Within r2SCAN+rVV10 with HSE06 band edges, interstitial Zr in ZrSnS3 in Pnma (in the growth that favours it most) (remark: further charges may be stable) is found to have a defect formation energy at mid-gap of 1.18 eV.
The Ca_{Zr} defect in monoclinic Ca3HfZr2N6 in C2/m was studied in r2SCAN with HSE06 band edges (remark: further charges may be stable), where its acceptor ionization energy (0/−) equals 0.00 eV, its (0/−) acceptor level below the conduction band equals 1.41 eV, its (−/2−) double acceptor level above the valence band equals 0.01 eV and its (−/2−) double acceptor level below the conduction band equals 1.41 eV.